The (110) surface plane of inverse trirutile Cr2WO6 was studied in r2SCAN+U, where its ionization potential equals 6.78 eV.
The (001) surface of ZrW2O8 [C2/c] was studied in r2SCAN, where its ionization potential equals 8.31 eV.
The (10-11) surface plane of Cs6ZnTl6Sn6 [R-3] was studied in PBEsol, where its ionization potential equals 2.16 eV.
Within r2SCAN+U+rVV10, the (100) surface plane of MnCl2 [Fd-3m] is found to have an ionization potential of 6.53 eV.